Q: What does HSE06 give for a chromium-for-titanium substitution (Cr_Ti) in anatase TiO2 (charge 0, spin 1, about C2v symmetry, nucleus: Ti with 6 O at 1.86 to 2.04 Å, 3.02 Å from the atom with the most spin, mean of 2 alike) (remark: hardly checked against measurements for such a metal)?
A: The ⁴⁷Ti isotropic hyperfine coupling constant is -3.09 MHz and the A_dip(⁴⁷Ti) (A∥ = A_iso + 2A_dip) is -0.32 MHz.